We ran DFT-PBEsol on InGaAl₃P₅ (space group Imm2, no. 44) (+2.4% biaxial strain in the (010) plane, other dimensions held) and found that its directionally averaged hole effective mass (harmonic mean) is 0.289 m₀, its E(ε) − E(0) is 14.15 meV per atom and its average in-plane normal stress (+ tensile, − compressive) is 4.283 GPa.
When Ge₃Si₃N₈ (space group R3̄m, no. 166) is calculated with PBE+D3(BJ), the directionally averaged hole effective mass (harmonic mean) is 0.797 m₀.
We ran DFT-PBE on a freestanding sheet of Pb₃GeSSe₂Te (+1.5% uniaxial strain along a shortest lattice vector, other dimensions held) and found that its directionally averaged hole effective mass (harmonic mean) is 0.296 m₀, its E(ε) − E(0) is 1.309 meV per atom and its uniaxial stress (tension positive) is 0.639 N/m.
We ran DFT-PBE on HfNiSi (space group F-43m) and found that its directionally averaged hole effective mass (harmonic mean) is 0.680 m₀, its polycrystalline shear modulus in the Voigt-Reuss-Hill approximation is 87.53 GPa, its Young's modulus E in the Hill approximation is 220.9 GPa, its C11 is 269.2 GPa and its C44 is 88.56 GPa.
When KGeI3 (space group R3m) is calculated with mBJ, the directionally averaged hole effective mass (harmonic mean) is 0.202 m₀.
We ran DFT-PBE on TaNbS₅ (space group Cm, no. 8) and found that its directionally averaged hole effective mass (harmonic mean) is 1.004 m₀.
When BaSrHfSnO₆ (space group Pmmm, no. 47) is calculated with r²SCAN+rVV10 (remark: doubtful), the directionally averaged hole effective mass (harmonic mean) is 1.190 m₀.
When ZnSiO₃ (space group Cm, no. 8) (-2% biaxial strain in the (001) plane) is calculated with PBE+D4 (remark: doubtful), the directionally averaged hole effective mass (harmonic mean) is 1.451 m₀.
We ran WC on Cu2Cd3P10 (space group R3m) (+0.5% uniaxial strain along [1-100]) and found that its directionally averaged hole effective mass (harmonic mean) is 0.306 m₀.
We ran GLLB-SC on RbAgO (space group I4/mmm, no. 139) (-0.5% biaxial strain in the (100) plane) (remark: doubtful) and found that its directionally averaged hole effective mass (harmonic mean) is 4.220 m₀.
We ran DFT-PBE on SbInS₂Te (space group Imm2, no. 44) (remark: doubtful: the gap is so narrow that the bands may be inverted) and found that its directionally averaged hole effective mass (harmonic mean) is 0.693 m₀.
When m-HfO₂ (+3% uniaxial strain along [010], other dimensions held) is calculated with DFT-PBE, the directionally averaged hole effective mass (harmonic mean) is 2.646 m₀, the E(ε) − E(0) is 11.69 meV per atom and the applied uniaxial stress (σ > 0 for tension) is 10.77 GPa.